Calculated properties

Crystal, Space group, Theory, Effective mass of electrons [m₀]
BaSrTi2O6, Cm, GGA-PBE, 1.16
Be4SeTe3, P-4m2, rSCAN, 0.36